Calculated properties

r2SCAN meta-GGA predicts that orthorhombic InAl₃O₆ (Pna2₁) has a shear modulus of 77 GPa and a Young's modulus of 200 GPa. r²SCAN+rVV10 predicts that rhombohedral Sr₃IrO₆ (R3̄) has a shear modulus of 34 GPa and a Young's modulus of 91 GPa. r2SCAN meta-GGA gives orthorhombic HfNb₃In₁₀ (Amm2) a shear modulus of 58 GPa and a Young's modulus of 144 GPa. r2SCAN meta-GGA gives hexagonal Ce₃O (P6₃22) a shear modulus of 25 GPa and a Young's modulus of 61 GPa. r2SCAN meta-GGA gives tetragonal LaRuAl (P4/nmm) a shear modulus of 24 GPa and a Young's modulus of 63 GPa. r2SCAN meta-GGA predicts that hexagonal Zr₃₆Au₁₇C₁₈P (P6̄m2) has a shear modulus of 57 GPa and a Young's modulus of 154 GPa. r²SCAN+rVV10 gives rhombohedral BeNiF₆ (R3̄) a shear modulus of 66 GPa and a Young's modulus of 157 GPa. r2SCAN meta-GGA gives FeSn3 (Cmce) a shear modulus of 34 GPa and a Young's modulus of 86 GPa. r2SCAN meta-GGA gives tetragonal ScTaN (P4/nmm) a shear modulus of 97 GPa and a Young's modulus of 248 GPa. r2SCAN meta-GGA predicts that Ru2AlSi (P4/mmm) has a shear modulus of 135 GPa and a Young's modulus of 344 GPa. r2SCAN meta-GGA predicts that monoclinic Cu₆Al₁₉Se₃₂ (Cm) has a shear modulus of 25 GPa and a Young's modulus of 64 GPa. r²SCAN+rVV10 predicts that monoclinic CdBe₄Te₅ (C2) has a shear modulus of 33 GPa and a Young's modulus of 83 GPa. r2SCAN meta-GGA predicts that tetragonal Au₇Hg (I4/mmm) has a shear modulus of 14 GPa and a Young's modulus of 40 GPa. r2SCAN meta-GGA predicts that CuV3N2 (P-6m2) has a shear modulus of 76 GPa and a Young's modulus of 203 GPa. r2SCAN meta-GGA gives rhombohedral Hf₂BBi₂ (R3̄m) a shear modulus of 20 GPa and a Young's modulus of 51 GPa. r²SCAN+rVV10 predicts that tetragonal Li₂SrAl₂O₂N₂ (P4₂/m) has a shear modulus of 79 GPa and a Young's modulus of 194 GPa. r2SCAN meta-GGA gives orthorhombic TaNi₂Pt (Pmn2₁) a shear modulus of 92 GPa and a Young's modulus of 247 GPa. r2SCAN meta-GGA predicts that tetragonal Ti₂TaCN₂ (P4/nmm) has a shear modulus of 211 GPa and a Young's modulus of 516 GPa. r2SCAN meta-GGA predicts that orthorhombic BaLu₂Te₄ (Pnma) has a shear modulus of 25 GPa and a Young's modulus of 62 GPa. r2SCAN meta-GGA gives orthorhombic AcInO₃ (Imma) a shear modulus of 59 GPa and a Young's modulus of 157 GPa. r²SCAN+rVV10 gives orthorhombic SrCaTeSe (Pmmn) a shear modulus of 29 GPa and a Young's modulus of 71 GPa. r²SCAN+rVV10 predicts that monoclinic TlGaO₂(OH)₂ (Cm) has a shear modulus of 30 GPa and a Young's modulus of 82 GPa. r²SCAN+rVV10 gives MgZnSn2As4 (I-4) a shear modulus of 29 GPa and a Young's modulus of 75 GPa. r²SCAN+rVV10 predicts that RuGe20Te2 (P-3m1) has a shear modulus of 51 GPa and a Young's modulus of 125 GPa. r2SCAN meta-GGA gives tetragonal Li₂SrRuSi (P4/nmm) a shear modulus of 17 GPa and a Young's modulus of 45 GPa. r2SCAN meta-GGA predicts that Nb12N13 (I-4m2) has a shear modulus of 216 GPa and a Young's modulus of 532 GPa. r2SCAN meta-GGA predicts that monoclinic Cu₂NiO₄ (C2/m) has a shear modulus of 45 GPa and a Young's modulus of 119 GPa. r2SCAN meta-GGA predicts that hexagonal Nb₆AsSeS₆ (P6̄) has a shear modulus of 51 GPa and a Young's modulus of 128 GPa. r²SCAN+rVV10 gives monoclinic TcIn₁₅Al₁₆Sb₃₁Te (Cm) a shear modulus of 25 GPa and a Young's modulus of 64 GPa. r²SCAN+rVV10 predicts that hexagonal Ba(O₂)₂ (P6₃/mmc) has a shear modulus of 16 GPa and a Young's modulus of 45 GPa. r2SCAN meta-GGA gives orthorhombic Cd₆Zn(SH)S₆Cl (Pmn2₁) a shear modulus of 14 GPa and a Young's modulus of 36 GPa. r²SCAN+rVV10 predicts that CsDySeS (R3m) has a shear modulus of 27 GPa and a Young's modulus of 68 GPa.